{"formula": "Fm-3m Ag(100) on R-3m Ba3P2O8(0001), fit 2", "xc": "r2SCAN+rVV10", "minimum atom–atom distance between film and substrate [Å]": 3.01, "interface dipole Δ [eV]": 1.51}
{"formula": "V(110) (Im-3m) on a SiS2(010) (Ibam) substrate, lattice match 3", "xc": "r2SCAN+rVV10", "minimum atom–atom distance between film and substrate [Å]": 2.24, "interface dipole Δ [eV]": 0.0796}
{"formula": "ZrSi(001) (Cmcm) on a Cs2O(0001) (R-3m) substrate", "xc": "r2SCAN+rVV10", "minimum atom–atom distance between film and substrate [Å]": 3.60, "interface dipole Δ [eV]": 1.92}
{"formula": "NbSi2(10-10) (P6222) on a NaInSe2(10-14) (R-3m) substrate", "xc": "r2SCAN+rVV10", "minimum atom–atom distance between film and substrate [Å]": 2.39, "interface dipole Δ [eV]": -0.336}
{"formula": "Sn(100) (I41/amd) on a CaMg2As2(0001) (P-3m1) substrate, lattice match 3", "xc": "r2SCAN+rVV10", "minimum atom–atom distance between film and substrate [Å]": 2.92, "interface dipole Δ [eV]": 0.777}
{"formula": "MoO2(101) (P42/mnm) on an Al4C3(0001) (R-3m) substrate", "xc": "r2SCAN+rVV10", "minimum atom–atom distance between film and substrate [Å]": 1.85, "interface dipole Δ [eV]": -0.149}
{"formula": "In(101) (I4/mmm) on an AgCu2PS4(010) (Pmn21) substrate", "xc": "r2SCAN+rVV10", "minimum atom–atom distance between film and substrate [Å]": 2.71, "interface dipole Δ [eV]": -0.520}
{"formula": "Co2MnGe(100) (Fm-3m) on a PdSe2(001) (Pbca) substrate", "xc": "r2SCAN+rVV10", "minimum atom–atom distance between film and substrate [Å]": 2.33, "interface dipole Δ [eV]": -0.481}
{"formula": "Fm-3m Au(111) on Pbam Ca2SnO4(010)", "xc": "r2SCAN+rVV10", "minimum atom–atom distance between film and substrate [Å]": 2.40, "interface dipole Δ [eV]": 2.26}
{"formula": "Fm-3m TiN(100) on P4/nmm BaHfN2(001), fit 2", "xc": "r2SCAN+rVV10", "minimum atom–atom distance between film and substrate [Å]": 2.93, "interface dipole Δ [eV]": 0.915}
{"formula": "Fm-3m Al(111) on Pnna SnWO4(010)", "xc": "r2SCAN+rVV10", "minimum atom–atom distance between film and substrate [Å]": 2.87, "interface dipole Δ [eV]": 0.148}
{"formula": "P4/mmm TiAl(101) on P3221 SiO2(10-10)", "xc": "r2SCAN+rVV10", "minimum atom–atom distance between film and substrate [Å]": 2.00}
{"formula": "Hf5Al3N(10-10) (P63/mcm) on a NaMgF3(010) (Pnma) substrate", "xc": "r2SCAN+rVV10", "minimum atom–atom distance between film and substrate [Å]": 2.02, "interface dipole Δ [eV]": 1.87}
{"formula": "Fm-3m PbTe(100) on Fd-3m Si(111)", "xc": "r2SCAN+rVV10", "minimum atom–atom distance between film and substrate [Å]": 2.58}
{"formula": "KI(100) (Fm-3m) on a Si(100) (Fd-3m) substrate, lattice match 3", "xc": "r2SCAN+rVV10", "minimum atom–atom distance between film and substrate [Å]": 2.78, "interface dipole Δ [eV]": -1.75}
{"formula": "P63/mmc Tl(0001) on Fm-3m Rb2Te(111)", "xc": "r2SCAN+rVV10", "minimum atom–atom distance between film and substrate [Å]": 3.42, "interface dipole Δ [eV]": 1.76}
{"formula": "Ir(100) (Fm-3m) on a SrBi2Ta2O9(100) (Cmc21) substrate", "xc": "r2SCAN+rVV10", "minimum atom–atom distance between film and substrate [Å]": 1.99, "interface dipole Δ [eV]": 3.11}
{"formula": "Fm-3m Ca(110) on F-43m YPtSb(110)", "xc": "r2SCAN+rVV10", "minimum atom–atom distance between film and substrate [Å]": 2.73, "interface dipole Δ [eV]": -0.753}
{"formula": "TiC(100) (Fm-3m) on an AgI(110) (F-43m) substrate, lattice match 2", "xc": "r2SCAN+rVV10", "minimum atom–atom distance between film and substrate [Å]": 2.19, "interface dipole Δ [eV]": -0.906}
{"formula": "P63/mmc Hf(10-10) on I4/mmm Ba2HfS4(001)", "xc": "r2SCAN+rVV10", "minimum atom–atom distance between film and substrate [Å]": 2.44, "interface dipole Δ [eV]": 1.55}
{"formula": "Pt2Si(112) (I4/mmm) on an Al2TiO5(010) (Cmcm) substrate, lattice match 3", "xc": "r2SCAN+rVV10", "minimum atom–atom distance between film and substrate [Å]": 1.76, "interface dipole Δ [eV]": 0.509}
{"formula": "Al(110) (Fm-3m) on an AgCu2PS4(110) (Pmn21) substrate, lattice match 4", "xc": "r2SCAN+rVV10", "minimum atom–atom distance between film and substrate [Å]": 2.23, "interface dipole Δ [eV]": -0.339}
{"formula": "YSi2(10-10) (P6/mmm) on a Sr3Sn2O7(100) (Cmcm) substrate", "xc": "r2SCAN+rVV10", "minimum atom–atom distance between film and substrate [Å]": 1.83, "interface dipole Δ [eV]": 3.50}
{"formula": "Mo(110) (Im-3m) on a LiTa3O8(110) (C2/c) substrate", "xc": "r2SCAN+rVV10", "minimum atom–atom distance between film and substrate [Å]": 2.08, "interface dipole Δ [eV]": -1.04}